Calculated properties

[the study of adsorption in HSE06 (starting from r2SCAN's structures)] In3AlN4 (Pmn21), (210) surface: O adsorption energy (HSE06) = 1.73 eV, S adsorption energy (HSE06) = -0.56 eV, HSE06 adsorption energy of O relative to that of S = 2.29 eV
[the study of adsorption in HSE06 (starting from r2SCAN's structures)] Y2Te3 (yttrium sesquitelluride) (Fddd), (010) slab: O adsorption energy (HSE06) = 0.50 eV, S adsorption energy (HSE06) = -0.17 eV, HSE06 adsorption energy of O relative to that of S = 0.67 eV
[the study of adsorption in HSE06 (starting from r2SCAN's structures)] (010) In2ZnGeN4 surface (Pc): O adsorption energy (HSE06) = 2.15 eV, S adsorption energy (HSE06) = -0.36 eV, HSE06 adsorption energy of O relative to that of S = 2.50 eV
[the study of adsorption in HSE06 (starting from r2SCAN's structures)] CuAu (I41/amd), (001) surface: O adsorption energy (HSE06) = 2.07 eV, E_ads of OH (HSE06) = 0.63 eV, difference in adsorption energy (O minus OH) at the HSE06 level = 1.44 eV
[the study of adsorption in HSE06 (starting from r2SCAN's structures)] (100) AlIn3P4 surface (P-43m): O adsorption energy (HSE06) = 0.24 eV, S adsorption energy (HSE06) = 0.22 eV, HSE06 adsorption energy of O relative to that of S = 0.02 eV
[the study of adsorption in HSE06 (starting from r2SCAN's structures)] (0001) Cd8V16C11 surface (R-3m): O adsorption energy (HSE06) = 1.87 eV
[the study of adsorption in HSE06 (starting from r2SCAN's structures)] (100) CuAsSe surface (Pbcn): O adsorption energy (HSE06) = 1.40 eV, S adsorption energy (HSE06) = 0.74 eV, HSE06 adsorption energy of O relative to that of S = 0.67 eV